Calculated properties

LAK run on fergusonite YNbO4 [C2/c, no. 15], neutral yttrium-on-niobium antisite defect, 24-atom cell finished: net spin magnetic moment per cell = 2 Bohr magnetons, maximum atom-resolved spin moment = 0.529 Bohr magnetons
DFT (PBEsol) run on Rb4AgFeF8 [C2/m, no. 12], neutral vacancy on the rubidium sublattice (site 1 of 2), 28-atom cell (remark: not the ground state; doubtful: the moment doesn't fit the electron count, so bands are partly filled on this k-mesh) finished: net spin magnetic moment per cell = 9.59 Bohr magnetons, maximum atom-resolved spin moment = 3.802 Bohr magnetons
DFT (PBEsol) run on SnSi3C4 [P-43m, no. 215], neutral vacancy on the tin sublattice, 64-atom cell finished: net spin magnetic moment per cell = 2 Bohr magnetons, maximum atom-resolved spin moment = 0.222 Bohr magnetons
DFT (PBE) run on LaYS3 [P3m1, no. 156], calcium substitutional on yttrium, 1 in 6 (remark: doubtful) finished: net spin magnetic moment per cell = 0.001 Bohr magnetons, maximum atom-resolved spin moment = 0.000 Bohr magnetons
DFT (r2SCAN) run on Ga5Al3As8 [P3m1], neutral Ga vacancy (site 4 of 5), 48-atom cell (remark: doubtful: the moment doesn't fit the electron count, so bands are partly filled on this k-mesh) finished: net spin magnetic moment per cell = 1.333 Bohr magnetons, maximum atom-resolved spin moment = 0.172 Bohr magnetons
DFT (r2SCAN) run on HCu2PO5 [Pnnm], N substituting for O (site 2 of 4), 1 in 20 (remark: doubtful: the moment doesn't fit the electron count, so bands are partly filled on this k-mesh) finished: net spin magnetic moment per cell = 7.866 Bohr magnetons, maximum atom-resolved spin moment = 0.722 Bohr magnetons
DFT (PBE) run on rhombohedral BiFeO3 [R3c], neutral Bi vacancy, 30-atom cell finished: net spin magnetic moment per cell = 1 Bohr magnetons, maximum atom-resolved spin moment = 3.436 Bohr magnetons
DFT (PBEsol) run on GaAl5N6 [P3m1, no. 156], silicon substitutional on aluminum (site 3 of 5), 5% Si (remark: doubtful) finished: net spin magnetic moment per cell = 0.184 Bohr magnetons, maximum atom-resolved spin moment = 0.010 Bohr magnetons
DFT (PBE) run on m-HfO2, nitrogen substitutional on oxygen (3-fold site), 12.5% N finished: net spin magnetic moment per cell = 1 Bohr magnetons, maximum atom-resolved spin moment = 0.258 Bohr magnetons
r²SCAN+rVV10 run on TiSi3O8 [Immm], As substituting for O (site 2 of 3), 1 in 24 finished: net spin magnetic moment per cell = 1 Bohr magnetons, maximum atom-resolved spin moment = 0.412 Bohr magnetons
DFT (r2SCAN) run on TiO2 [P6_422, no. 181], fluorine substitutional on oxygen, 16.7% F finished: net spin magnetic moment per cell = 1 Bohr magnetons, maximum atom-resolved spin moment = 0.314 Bohr magnetons
vdW-DF run on MoWSe4 [P-3m1, no. 164], neutral selenium-on-tungsten antisite defect, 36-atom cell (remark: doubtful) finished: net spin magnetic moment per cell = 0.403 Bohr magnetons, maximum atom-resolved spin moment = 0.126 Bohr magnetons
DFT (PBE) run on Li2Se [Immm], neutral Cu interstitial, under +0.5% of biaxial strain in the (110) plane, 24-atom cell (remark: doubtful) finished: net spin magnetic moment per cell = 0.103 Bohr magnetons, maximum atom-resolved spin moment = 0.021 Bohr magnetons
DFT (r2SCAN) run on ZrTi3O8 [Pm], neutral Ti vacancy (site 2 of 3), 24-atom cell finished: net spin magnetic moment per cell = 2 Bohr magnetons
rev-vdW-DF2 run on HfSnS2Se2 [P3m1, no. 156], iron substitutional on tin, 1 in 4 (remark: doubtful) finished: net spin magnetic moment per cell = 1.988 Bohr magnetons
DFT (PBEsol) run on MgZnO2 [Pmn2_1, no. 31], iron substitutional on zinc, under +1% of biaxial strain in the (001) plane ({100} on the underlying tetragonal axes), 1 in 8 finished: net spin magnetic moment per cell = 4.074 Bohr magnetons, maximum atom-resolved spin moment = 3.526 Bohr magnetons
DFT (r2SCAN) run on B2 KCl [Pm-3m, no. 221], sulfur substitutional on chlorine, 1 in 16 finished: net spin magnetic moment per cell = 0.994 Bohr magnetons, maximum atom-resolved spin moment = 0.495 Bohr magnetons
DFT (PBEsol) run on inverse spinel MgGa2O4 [Imma], Zn substituting for Ga (6-fold site), 1 in 8 finished: net spin magnetic moment per cell = 0.999 Bohr magnetons, maximum atom-resolved spin moment = 0.140 Bohr magnetons
DFT (PBEsol) run on GaAl3N4 [P-42m], Pb substituting for Ga, under -3% of biaxial strain in the (001) plane, 1 in 4 finished: net spin magnetic moment per cell = 0.969 Bohr magnetons, maximum atom-resolved spin moment = 0.147 Bohr magnetons
DFT (r2SCAN) run on tetragonal PbTiO3 [P4mm, no. 99], gallium substitutional on lead, 25% Ga finished: net spin magnetic moment per cell = 1 Bohr magnetons, maximum atom-resolved spin moment = 0.328 Bohr magnetons
DFT (PBE) run on GeCrTe3, antimony substitutional on germanium in a sheet, 1 in 6 finished: net spin magnetic moment per cell = 17 Bohr magnetons, maximum atom-resolved spin moment = 2.981 Bohr magnetons
DFT (PBE) run on YScTa2O8 [P2, no. 3], neutral yttrium interstitial, 24-atom cell finished: net spin magnetic moment per cell = 1 Bohr magnetons, maximum atom-resolved spin moment = 0.346 Bohr magnetons
RPBE run on Na2SO4 [Cmcm], neutral Na vacancy (6-fold site), 28-atom cell finished: net spin magnetic moment per cell = 1 Bohr magnetons, maximum atom-resolved spin moment = 0.134 Bohr magnetons
DFT (PBEsol) run on BaSr3F8 [C2/m], Sc substituting for Sr (site 1 of 2), 16.7% Sc finished: net spin magnetic moment per cell = 0.926 Bohr magnetons, maximum atom-resolved spin moment = 0.593 Bohr magnetons
DFT (PBEsol) run on β-Si3N4, sulfur substitutional on nitrogen (site 2 of 2), 1 in 16 finished: net spin magnetic moment per cell = 1 Bohr magnetons, maximum atom-resolved spin moment = 0.094 Bohr magnetons
vdW-DF-cx run on cubic SrTiO3, neutral hydrogen at an interstitial site, 40-atom cell finished: net spin magnetic moment per cell = 1 Bohr magnetons, maximum atom-resolved spin moment = 0.305 Bohr magnetons
DFT (PBEsol) run on spinel ZnIn2O4 [Fd-3m], neutral In vacancy, 28-atom cell (remark: doubtful) finished: net spin magnetic moment per cell = 3 Bohr magnetons, maximum atom-resolved spin moment = 0.363 Bohr magnetons
optB88-vdW run on Li6CaCl8 [Fm-3m, no. 225], cadmium substitutional on lithium, 1 in 12 (remark: doubtful) finished: net spin magnetic moment per cell = 0.102 Bohr magnetons, maximum atom-resolved spin moment = 0.053 Bohr magnetons
DFT (LDA) run on Sn3Ge2SiN8 [Pm], S substituting for N (site 1 of 8), 6.25% S (remark: doubtful: the moment doesn't fit the electron count, so bands are partly filled on this k-mesh) finished: net spin magnetic moment per cell = 0.583 Bohr magnetons, maximum atom-resolved spin moment = 0.062 Bohr magnetons
DFT (r2SCAN) run on α-NaAlO2, neutral vacancy on the sodium sublattice, 52-atom cell (remark: doubtful) finished: net spin magnetic moment per cell = 1 Bohr magnetons
DFT (PBEsol) run on Cs2LiInCl6 [Fm-3m, no. 225], oxygen substitutional on chlorine, 8.33% O finished: net spin magnetic moment per cell = 1 Bohr magnetons, maximum atom-resolved spin moment = 0.729 Bohr magnetons
DFT (PBEsol) run on Sc3Al2N5 [R-3m, no. 166], neutral vacancy on the scandium sublattice (site 2 of 2), 40-atom cell (remark: doubtful) finished: net spin magnetic moment per cell = 0.304 Bohr magnetons, maximum atom-resolved spin moment = 0.035 Bohr magnetons